{"formula": "hexagonal gold scandium nitride (AuSc₄N₃)", "sg": "P6₃/mmc, #194", "xc": "DFT (r2SCAN)", "Fermi-level DOS including spin-orbit effects [per eV per atom]": 0.36}
{"formula": "tetragonal intermetallic WPd₆Zn", "sg": "P4/mmm, #123", "xc": "DFT (r2SCAN)", "Fermi-level DOS including spin-orbit effects [per eV per atom]": 0.34}
{"formula": "tetragonal intermetallic Ta₂RuPt", "sg": "I4/mmm, #139", "xc": "DFT (r2SCAN)", "Fermi-level DOS including spin-orbit effects [per eV per atom]": 0.62, "SOC-corrected cohesive energy [eV per atom]": 7.09}
{"formula": "monoclinic intermetallic Ni₅Ir", "sg": "C2/m, #12", "xc": "DFT (r2SCAN)", "Fermi-level DOS including spin-orbit effects [per eV per atom]": 1.13, "SOC-corrected cohesive energy [eV per atom]": 4.87}
{"formula": "Hg4I", "sg": "C2/m", "xc": "r²SCAN+rVV10", "Fermi-level DOS including spin-orbit effects [per eV per atom]": 0.23}
{"formula": "Mg10Ir19B16", "sg": "I-43m", "xc": "DFT (r2SCAN)", "Fermi-level DOS including spin-orbit effects [per eV per atom]": 0.26, "SOC-corrected cohesive energy [eV per atom]": 5.78}
{"formula": "tetragonal intermetallic Sc₃Ir₂Pt", "sg": "P4/mmm, #123", "xc": "DFT (r2SCAN)", "Fermi-level DOS including spin-orbit effects [per eV per atom]": 0.36, "SOC-corrected cohesive energy [eV per atom]": 6.15}
{"formula": "monoclinic yttrium manganese telluride (Y₃MnTe)", "sg": "P2₁/m, #11", "xc": "r²SCAN+rVV10", "Fermi-level DOS including spin-orbit effects [per eV per atom]": 0.73}
{"formula": "LaPt3Zn2", "sg": "P6/mmm", "xc": "DFT (r2SCAN)", "Fermi-level DOS including spin-orbit effects [per eV per atom]": 0.40, "SOC-corrected cohesive energy [eV per atom]": 4.61}
{"formula": "tetragonal intermetallic Cu₂Au₅Ga", "sg": "I4/mmm, #139", "xc": "DFT (r2SCAN)", "Fermi-level DOS including spin-orbit effects [per eV per atom]": 0.32}
{"formula": "Ti2RhAu", "sg": "I4/mmm", "xc": "DFT (r2SCAN)", "Fermi-level DOS including spin-orbit effects [per eV per atom]": 0.74}
{"formula": "Ca5Pt", "sg": "Pnma", "xc": "DFT (r2SCAN)", "Fermi-level DOS including spin-orbit effects [per eV per atom]": 0.78, "SOC-corrected cohesive energy [eV per atom]": 3.01}